Task: estimate the r²SCAN ΔSCF result for the niobium-gallium pair (Nb_Zr–Ga_Zr) in baddeleyite (ZrO2) (charge 0, atom: Nb with 7 O at 1.93 to 2.33 Å, part of the defect) (remark: such values missed their lab check, which had only other elements).
Answer: Nb 3d binding energy minus that of niobium substituting for zirconium in charge state +1 -0.39 eV, initial-state contribution to the Nb 3d core-level shift relative to substitutional Nb on the Zr site in charge state +1 -0.41 eV and core-hole screening contribution to the Nb 3d binding-energy shift with respect to substitutional Nb_Zr with charge +1 0.02 eV